DFT results

Q: What does DFT-r2SCAN give for Hf$_2$N$_4$NbTi (#119)?
A: The unit-cell edge length a is 4.442 angstrom, the lattice parameter c is 8.860 angstrom, the mass per unit volume is 10.52 g cm⁻³, the avg. NN distance r$_{NN}$ is 2.197 angstrom and the minimum interatomic distance is 2.186 angstrom.

Q: What does DFT-HSE06 give for Zr$_{\mathrm{Ta}}$ (site 2 of 2) in β-bismuth orthotantalate (substitution level 1/4)?
A: The unit-cell edge length a is 5.519 angstrom, the cell length b is 7.735 angstrom, the lattice parameter c is 7.768 angstrom, the average of the 6 shortest interatomic distances from the doping site is 2.101 angstrom and the relative change in volume per atom is -0.815 %.

Q: What does DFT-r2SCAN give for CSi$_4$ (#5)?
A: The unit-cell edge length a is 11.00 angstrom, the cell length b is 5.002 angstrom and the lattice parameter c is 7.832 angstrom.

Q: What does DFT-r2SCAN give for Ca$_2$Pt$_4$Si$_3$Zn (#115)?
A: The unit-cell edge length a is 4.199 angstrom and the lattice parameter c is 9.989 angstrom.

Task: estimate the DFT-r2SCAN result for AgCoTi$_4$ (#123).
Answer: unit-cell edge length a 2.967 angstrom, lattice parameter c 10.74 angstrom, mass per unit volume 6.292 g cm⁻³, avg. NN distance r$_{NN}$ 2.709 angstrom and minimum interatomic distance 2.583 angstrom

Task: estimate the DFT-r2SCAN result for Mo$_5$Nb$_6$Rh (#12).
Answer: unit-cell edge length a 7.855 angstrom, cell length b 13.64 angstrom and lattice parameter c 4.537 angstrom

Task: estimate the DFT-PBEsol result for a (0001) film of Ba (about 14 Å thick).
Answer: unit-cell edge length a 4.348 angstrom, avg. NN distance r$_{NN}$ 4.311 angstrom and thickness excluding van der Waals radii 10.54 angstrom

Q: What does DFT-r2SCAN give for InAlP2 (Pm)?
A: The unit-cell edge length a is 6.971 angstrom, the cell length b is 4.018 angstrom and the lattice parameter c is 9.834 angstrom.